| formula | symmetry | case | experiment | method | remark | result |
|---|---|---|---|---|---|---|
| Pt3Al5 | Cmmm | - | - | LDA | - | near-Fermi-level density of states (DOS, window half-width ≈ 0.2 eV) 0.263 states/eV per atom |
| AlIn2N2P | P3m1, no. 156 | shear strain of +3.38% between the [11-20] and [1-100] directions | - | HSE06 | - | near-Fermi-level density of states (DOS, window half-width ≈ 0.2 eV) 0.055 states/eV per atom |
| WInO4 | Cmmm | +2% uniaxial strain along [010] | - | r²SCAN | - | near-Fermi-level density of states (DOS, window half-width ≈ 0.2 eV) 0.181 states/eV per atom; strain energy Es 3.721 meV/atom; σ_uniaxial (tensile > 0) 5.154 GPa |
| CaCuO2 | Cmmm | at 16 GPa | - | vdW-DF2 | - | near-Fermi-level density of states (DOS, window half-width ≈ 0.2 eV) 0.264 states/eV per atom |
| Nb6MoPd | Cmmm, no. 65 | at p = 6 GPa | - | PBEsol | - | near-Fermi-level density of states (DOS, window half-width ≈ 0.2 eV) 0.775 states/eV per atom |
| NpMn2 | Fd-3m, no. 227 | - | NpMn2 (Laves phase, Fd-3m): ordered moment 0.3 μB (polycrystal, for Np, 5 K, approximate, in applied field, neutron diffraction) | r2SCAN+SOC | - | near-Fermi-level density of states (DOS, window half-width ≈ 0.2 eV) 1.131 states/eV per atom; largest single-site spin moment (m_max) 1.838 μB; maximum absolute site-resolved orbital moment m_orb 0.035 μB |
| UCo2Ge2 | I4/mmm, no. 139 | +2.4% isotropic strain within the (001) plane | - | LDA | - | near-Fermi-level density of states (DOS, window half-width ≈ 0.2 eV) 1.791 states/eV per atom; spin polarization near EF 55.21 %; largest single-site spin moment (m_max) 1.062 μB; strain energy Es 8.465 meV/atom; average of the two in-plane principal stresses (tension taken as positive) 4.499 GPa |
| Sc5Ag4In | P4/mmm, no. 123 | +0.75% isotropic strain within the (001) plane | - | WC | - | near-Fermi-level density of states (DOS, window half-width ≈ 0.2 eV) 0.883 states/eV per atom |
| Cr3Ge | P63/mmc, no. 194 | - | - | HSE06 | - | near-Fermi-level density of states (DOS, window half-width ≈ 0.2 eV) 0.458 states/eV per atom |
| NaCa2Ga4 | Immm | -1.5% biaxial strain in the (100) plane | - | r²SCAN | - | near-Fermi-level density of states (DOS, window half-width ≈ 0.2 eV) 0.424 states/eV per atom; average of the two in-plane principal stresses (tension taken as positive) -0.787 GPa |
| IrSn2 | Fm-3m, no. 225 | +1.6% isotropic strain within the (001) plane | - | HSE06 | - | near-Fermi-level density of states (DOS, window half-width ≈ 0.2 eV) 0.353 states/eV per atom; Fermi velocity averaged over the Fermi surface 8.796 10⁵ m/s |
| arsenic monosulfide | C2/m, no. 12 | - | - | N12 | - | near-Fermi-level density of states (DOS, window half-width ≈ 0.2 eV) 0.076 states/eV per atom |
| RhNiAl | Fmmm, no. 69 | - | - | PBEsol | - | near-Fermi-level density of states (DOS, window half-width ≈ 0.2 eV) 0.653 states/eV per atom |
| La3Pd2Ge4 | C2/m, no. 12 | - | - | r²SCAN | - | near-Fermi-level density of states (DOS, window half-width ≈ 0.2 eV) 0.505 states/eV per atom |
| BiTiF6 | R-3, no. 148 | - | - | r²SCAN | - | near-Fermi-level density of states (DOS, window half-width ≈ 0.2 eV) 0.653 states/eV per atom; spin polarization near EF 100 %; largest single-site spin moment (m_max) 0.899 μB |
| CuZnO2 | I41/amd, no. 141 | - | - | r2SCAN+D4 | - | near-Fermi-level density of states (DOS, window half-width ≈ 0.2 eV) 0.212 states/eV per atom; spin polarization near EF -98.43 %; largest single-site spin moment (m_max) 0.620 μB |
| CdZnSSe | P2/m, no. 10 | - | - | SOGGA11 | - | near-Fermi-level density of states (DOS, window half-width ≈ 0.2 eV) 0.197 states/eV per atom |
| Nb2Se3 | P21/m | +3.6% biaxial strain in the (100) plane, other dimensions held | - | HSE06 | - | near-Fermi-level density of states (DOS, window half-width ≈ 0.2 eV) 0.400 states/eV per atom; strain energy Es 30.16 meV/atom; average of the two in-plane principal stresses (tension taken as positive) 5.715 GPa |
| Sr2CoGe | R3m | +2% uniaxial strain along [0001], other dimensions held | - | HSE06 | - | near-Fermi-level density of states (DOS, window half-width ≈ 0.2 eV) 0.789 states/eV per atom |
| Rb2Sc2As2S | I4/mmm, no. 139 | - | - | PBEsol | - | near-Fermi-level density of states (DOS, window half-width ≈ 0.2 eV) 0.315 states/eV per atom |
| CrB-type niobium monoboride | - | - | - | r²SCAN | - | near-Fermi-level density of states (DOS, window half-width ≈ 0.2 eV) 0.230 states/eV per atom; Fermi velocity averaged over the Fermi surface 6.128 10⁵ m/s |
| V3Pd2Pt | P4/mmm | +2.4% uniaxial strain along [110] | - | TPSS | - | near-Fermi-level density of states (DOS, window half-width ≈ 0.2 eV) 0.891 states/eV per atom |
| FeRu4In5 | P4/mmm, no. 123 | at p = 7.5 GPa | - | PBEsol | - | near-Fermi-level density of states (DOS, window half-width ≈ 0.2 eV) 1.090 states/eV per atom; spin polarization near EF -26.78 %; largest single-site spin moment (m_max) 1.988 μB |
| MgO4 | P2/m, no. 10 | - | - | r2SCAN+D3(BJ) | doubtful: a missing or small moment may come from starting with too little spin, or none | near-Fermi-level density of states (DOS, window half-width ≈ 0.2 eV) 0.359 states/eV per atom |
| BaCdPt | P4/nmm | +2.4% biaxial strain in the (001) plane | - | r²SCAN | - | near-Fermi-level density of states (DOS, window half-width ≈ 0.2 eV) 0.246 states/eV per atom; strain energy Es 3.996 meV/atom; average of the two in-plane principal stresses (tension taken as positive) 0.963 GPa |
| V4RhPt | F-43m | +3.6% biaxial strain in the (001) plane, other dimensions held | - | LDA | - | near-Fermi-level density of states (DOS, window half-width ≈ 0.2 eV) 1.015 states/eV per atom |
| Pb2TaO4 | I4/mmm | - | - | LDA | - | near-Fermi-level density of states (DOS, window half-width ≈ 0.2 eV) 0.358 states/eV per atom |
| GdNi2P2 | I4/mmm, no. 139 | -0.8% [100] uniaxial strain | - | PBEsol | - | near-Fermi-level density of states (DOS, window half-width ≈ 0.2 eV) 0.336 states/eV per atom; spin polarization near EF -2.40 %; largest single-site spin moment (m_max) 6.750 μB; strain energy Es 0.672 meV/atom; σ_uniaxial (tensile > 0) -1.883 GPa |
| Hf2ZrTiN4 | C2/m, no. 12 | -1% [100] uniaxial strain | - | PBEsol | - | near-Fermi-level density of states (DOS, window half-width ≈ 0.2 eV) 0.358 states/eV per atom; strain energy Es 1.374 meV/atom; σ_uniaxial (tensile > 0) -3.575 GPa |
| PtAu2InBi | P3m1, no. 156 | - | - | r2SCAN+rVV10 | - | near-Fermi-level density of states (DOS, window half-width ≈ 0.2 eV) 0.395 states/eV per atom |
| Zr3CrAl2C2 | P3m1, no. 156 | lattice fixed to that of Ta3CrAl2C2 | - | HSEsol | - | near-Fermi-level density of states (DOS, window half-width ≈ 0.2 eV) 0.304 states/eV per atom |
| Ni5Cu | P-6m2, no. 187 | +1.5% biaxial strain parallel to (0001), zero out-of-plane strain | - | HSE06 | - | near-Fermi-level density of states (DOS, window half-width ≈ 0.2 eV) 0.303 states/eV per atom; spin polarization near EF -24.92 %; largest single-site spin moment (m_max) 1.064 μB |